Simulation summary

compound, symmetry, case, functional, result
alpha-osmium tetraphosphide, P21/c, "Os-site Co (CoOs), 1 in 6", r²SCAN, lattice parameter a 4.712 angstrom; b-axis length 4.697 angstrom; lattice parameter c 7.047 angstrom; average bond length at the dopant site (6 nearest neighbors) 2.338 angstrom; relative change in volume per atom -0.954 %
Ga7AlN5P3, P3m1, "N-site O (ON) (site 5 of 5), 1 in 15", vdW-DF2, density of states within about 0.4 eV of the Fermi energy 0.069 states/eV per atom
BaCaMgAu2, I-4m2, "Mg-site Cd (CdMg), 1 in 5", PET-OMAD-S (machine-learned potential), substitution energy E_sub -0.11 eV
TiMo3S2Se6, Cm, "S-site N (NS) (next to 3 Mo), 1 in 4", BEEF-vdW, density of states within about 0.4 eV of the Fermi energy 0.381 states/eV per atom